Simulation summary

Task: estimate the r2SCAN meta-GGA result for CaCu<sub>2</sub>In<sub>3</sub> in Cmcm, orthorhombic.
Answer: mean atomic volume 21 Å3/atom

Q: What does r2SCAN meta-GGA give for Nb3Ni6Al2 in Im-3m?
A: The mean atomic volume is 13 Å3/atom.